Calculations on Zn substituting for Si (site 2 of 2) in two-layer pseudowollastonite (CaSiO3) (C2/c) (1 in 6) with DFT (PBEsol) yield a net μ_spin per cell of 2 Bohr magnetons and a largest on-site spin moment of 0.448 Bohr magnetons.